First-principles data

chalcopyrite CuInSe2 | BEEF-vdW | C33: 64.8 GPa | C44: 28.2 GPa | C66: 28.1 GPa